## Ba3Al5 [P63/mmc], Ga substituting for Al (3-fold site), 1 in 20
rVV10 results
DOS near E_F (about ±0.4 eV): 0.504 states/eV per atom

## cubic Nb3Rh [Pm-3n, cubic]
optB88-vdW results
DOS near E_F (about ±0.4 eV): 0.971 states/eV per atom

## hexagonal ZrPd2Sb [P6_3/mmc, hexagonal], neutral vacancy on the palladium sublattice (V_Pd), simulation box of 32 atoms
GGA-PBEsol results
DOS near E_F (about ±0.4 eV): 0.505 states/eV per atom

## triclinic Mn4ZrTiSe8 [P-1, triclinic]
r²SCAN results
DOS near E_F (about ±0.4 eV): 0.293 states/eV per atom
spin polarization ratio near the Fermi energy: 75.01 %
maximum atom-resolved spin moment: 4.341 Bohr magnetons
enthalpy of mixing ΔH_mix from the C2/m end members Mn2TiSe4 and Mn2ZrSe4: 5.052 meV per atom

## IrSn2 [Fm-3m], As substituting for Sn, 1 in 16
rev-vdW-DF2 results
DOS near E_F (about ±0.4 eV): 0.428 states/eV per atom

## Ta3Mo3S5NSe6, 2D form, far configuration
r²SCAN+SOC results
DOS near E_F (about ±0.4 eV): 0.455 states/eV per atom

## V3Ag2 [I4/mmm]
HSE results
DOS near E_F (about ±0.4 eV): 0.568 states/eV per atom

## La2Pd4As3P [P-4m2]
BEEF-vdW results
DOS near E_F (about ±0.4 eV): 0.404 states/eV per atom